DFT results

WSi2Ru (Fm-3m) was studied in PBE, where its C44 equals 43.74 GPa, its Poisson's ratio from the Hill-averaged bulk and shear moduli equals 0.386, its longitudinal acoustic velocity (polycrystalline average) equals 5.444 km s⁻¹, its polycrystalline shear wave velocity equals 2.349 km s⁻¹ and its Debye temperature ΘD from the average sound velocity equals 331.3 K. Within r2SCAN, vacancy-ordered double perovskite Cl6PtRb2 (on the lattice of Cs2PtCl6) is found to have a K0 of 7 GPa.